First-principles data

* dhcp cobalt (0001) (No. 194), thickness t = 4.0 Å: r2SCAN meta-GGA N(E) within ~0.2 eV of E<sub>F</sub> 0.614 states/eV per atom, spin polarization P close to the Fermi level -59.87 %, maximum spin magnetic moment on a single atom 1.869 μ_B
* monoclinic RhRuO<sub>4</sub> (001) (No. 14), thickness t = 5.1 Å: DFT (PBE) N(E) within ~0.2 eV of E<sub>F</sub> 0.466 states/eV per atom
* hexagonal MoNbN<sub>2</sub> (No. 187): DFT-LDA N(E) within ~0.2 eV of E<sub>F</sub> 0.465 states/eV per atom, mean magnitude of the group velocity on the Fermi surface 3.800 10⁵ m/s
* B2 LuAu (Pm-3m), (110) surface, 5.0 Å film: DFT (PBE) N(E) within ~0.2 eV of E<sub>F</sub> 0.629 states/eV per atom
* C49 zirconium disilicide (001), thickness t = 7.3 Å: DFT (PBE) (remark: doubtful) N(E) within ~0.2 eV of E<sub>F</sub> 0.384 states/eV per atom
* platinum, (111)-oriented film, ~9 Å thick, outermost Pt replaced by Ru: DFT (PBEsol) N(E) within ~0.2 eV of E<sub>F</sub> 1.618 states/eV per atom
* rhombohedral Ga<sub>2</sub>NAs (No. 160): DFT-LDA N(E) within ~0.2 eV of E<sub>F</sub> 0.133 states/eV per atom
* β-nickel hydride: DFT (PBE) N(E) within ~0.2 eV of E<sub>F</sub> 0.419 states/eV per atom, mean magnitude of the group velocity on the Fermi surface 4.091 10⁵ m/s
* TiTaSi<sub>2</sub>, (100)-oriented film, around 7 Å in thickness, indices relative to the ordered structure's axes: DFT (PBEsol) N(E) within ~0.2 eV of E<sub>F</sub> 0.721 states/eV per atom
* TiSnS2Se2 (P2/m), sheet, 2 layers: optB86b-vdW N(E) within ~0.2 eV of E<sub>F</sub> 0.240 states/eV per atom
* Cs (Fm-3m), (110) surface, 8.1 Å film: PBE+D3(BJ) N(E) within ~0.2 eV of E<sub>F</sub> 1.194 states/eV per atom
* Li2Sn5 (P4/mbm), (100) surface, 10.2 Å film: r2SCAN meta-GGA N(E) within ~0.2 eV of E<sub>F</sub> 0.475 states/eV per atom
* tetragonal titanium diantimonide (101) (No. 140), thickness t = 6.6 Å: DFT (PBE) N(E) within ~0.2 eV of E<sub>F</sub> 0.695 states/eV per atom
* orthorhombic Al<sub>3</sub>Cu<sub>2</sub>Ir (010) (No. 65), thickness t = 12.5 Å: r2SCAN meta-GGA N(E) within ~0.2 eV of E<sub>F</sub> 0.272 states/eV per atom
* B2 AuY (No. 221): DFT-LDA N(E) within ~0.2 eV of E<sub>F</sub> 0.611 states/eV per atom, mean magnitude of the group velocity on the Fermi surface 6.017 10⁵ m/s
* tetragonal ZnCo<sub>2</sub>Fe (110) (No. 123), thickness t = 8.1 Å: DFT (PBE) N(E) within ~0.2 eV of E<sub>F</sub> 1.003 states/eV per atom, spin polarization P close to the Fermi level -64.41 %, maximum spin magnetic moment on a single atom 2.784 μ_B
* TaWO4 (Cmmm): DFT (PBEsol) N(E) within ~0.2 eV of E<sub>F</sub> 0.422 states/eV per atom
* monoclinic NiCoRu (001) (No. 11), thickness t = 12.3 Å: DFT (PBEsol) N(E) within ~0.2 eV of E<sub>F</sub> 1.644 states/eV per atom, spin polarization P close to the Fermi level -19.75 %, maximum spin magnetic moment on a single atom 1.594 μ_B
* Hf4CN (Cmmm), (010) surface, 15.2 Å film: DFT (PBE) N(E) within ~0.2 eV of E<sub>F</sub> 0.629 states/eV per atom
* CaPd2Ge2 (I4/mmm), (100) surface, 8.7 Å film: optB88-vdW N(E) within ~0.2 eV of E<sub>F</sub> 0.572 states/eV per atom
* cubic lanthanum dihydride (110), thickness t = 9.9 Å: DFT (PBEsol) N(E) within ~0.2 eV of E<sub>F</sub> 0.317 states/eV per atom
* MoP (P-6m2): DFT (PBE) N(E) within ~0.2 eV of E<sub>F</sub> 0.406 states/eV per atom, mean magnitude of the group velocity on the Fermi surface 5.998 10⁵ m/s
* Ti2SiGe, (010) film, about 7 Å thick (on the ordered crystal's own axes): DFT (PBEsol) N(E) within ~0.2 eV of E<sub>F</sub> 0.742 states/eV per atom
* L10 CuNi (110), thickness t = 3.4 Å: r2SCAN meta-GGA (remark: doubtful) N(E) within ~0.2 eV of E<sub>F</sub> 1.657 states/eV per atom
* TiSi (Cmmm), (100) surface, 9.1 Å film: DFT (PBE) N(E) within ~0.2 eV of E<sub>F</sub> 0.841 states/eV per atom
* CdO (Fm-3m), (001) surface, 9.4 Å film: DFT-LDA N(E) within ~0.2 eV of E<sub>F</sub> 0.174 states/eV per atom
* hexagonal dihafnium sulfide (10-10) (No. 194), thickness t = 11.6 Å: DFT (PBE) N(E) within ~0.2 eV of E<sub>F</sub> 0.696 states/eV per atom
* tetragonal NbTiO<sub>4</sub> (100) (No. 119), thickness t = 5.9 Å: r2SCAN meta-GGA N(E) within ~0.2 eV of E<sub>F</sub> 0.206 states/eV per atom, maximum spin magnetic moment on a single atom 0.454 μ_B
* rhombohedral TaYC<sub>2</sub> (11-20) (No. 166), thickness t = 4.9 Å: r2SCAN meta-GGA N(E) within ~0.2 eV of E<sub>F</sub> 0.504 states/eV per atom
* tetragonal GaAgNiMn (110) (No. 99), thickness t = 6.1 Å: DFT (PBE) N(E) within ~0.2 eV of E<sub>F</sub> 0.677 states/eV per atom, spin polarization P close to the Fermi level -31.57 %, maximum spin magnetic moment on a single atom 3.829 μ_B
* Sn<sub>2</sub>PdAu, (11-20)-oriented film, ~8 Å thick, outermost Sn replaced by Pb: DFT (PBEsol) N(E) within ~0.2 eV of E<sub>F</sub> 0.662 states/eV per atom
* CsCl-type RuSc (110), thickness t = 6.8 Å: DFT (PBE) N(E) within ~0.2 eV of E<sub>F</sub> 1.216 states/eV per atom